Calculations on a silver-on-gold substitution (Ag_Au) in Pt-Au compound Pt3Au2 (space group P-3m1) (1 of 14 replaced) with r2SCAN yield a substitution energy of -0.3 eV.